Computed values

- Pd8Mn (I4/mmm): r²SCAN theoretical band gap 0.0 eV
- Zn2OCl2 (Fddd), +0.5% uniaxial strain parallel to [001]: r2SCAN0 theoretical band gap 5.0 eV